With phonons alone in PBEsol, at 300 K, we obtain for YPd5P (P4/mmm) an electron mean free path λ (300 K) of 14.4 nm.

Calculations on SrLaCd2Ge2 (P-3m1) with phonons alone in PBEsol, at 300 K yield an electron mean free path λ (300 K) of 3.2 nm.

Calculations on W2SiP (P-6m2) with phonons alone in PBEsol, at 300 K yield an electron mean free path λ (300 K) of 7.9 nm.

With phonons alone in PBEsol, at 300 K, we obtain for delta-TiH2 (Fm-3m) an electron mean free path λ (300 K) of 2.4 nm.

With phonons alone in r2SCAN, at 300 K, we obtain for ThPa3Co4Sn4 (P-43m) an electron mean free path λ (300 K) of 1.4 nm.

Calculations on monoclinic MoAs2 (C2/m) with phonons alone in PBEsol, at 300 K yield an electron mean free path λ (300 K) of 5.0 nm.

Calculations on rhombohedral Li2PdF (R-3m) with phonons alone in PBEsol, at 300 K yield an electron mean free path λ (300 K) of 28.8 nm.

With phonons alone in PBEsol, at 300 K, we obtain for cubic Sc3PbN (Pm-3m) an electron mean free path λ (300 K) of 4.4 nm.

Calculations on NaCu2P2 (I4/mmm) with phonons alone in PBEsol, at 300 K yield an electron mean free path λ (300 K) of 17.7 nm.

Calculations on SrZnSi (P63/mmc) with phonons alone in PBEsol, at 300 K yield an electron mean free path λ (300 K) of 9.3 nm.

With phonons alone in PBEsol, at 300 K, we obtain for hexagonal Ti4HgInC2 (P-6m2) an electron mean free path λ (300 K) of 10.5 nm.

Calculations on Nb2N (Pnnm) with phonons alone in r2SCAN, at 300 K yield an electron mean free path λ (300 K) of 5.1 nm.

With phonons alone in PBEsol, at 300 K, we obtain for tetragonal SrCu2GeAs (I4mm) an electron mean free path λ (300 K) of 11.8 nm.

With phonons alone in PBEsol, at 300 K, we obtain for Nb3N4 (Amm2) an electron mean free path λ (300 K) of 4.8 nm.

With phonons alone in PBEsol, at 300 K, we obtain for Ba2Al2GeSi (P-6m2) an electron mean free path λ (300 K) of 1.8 nm.

With phonons alone in PBEsol, at 300 K, we obtain for tetragonal KAuZn (P4/nmm) an electron mean free path λ (300 K) of 8.1 nm.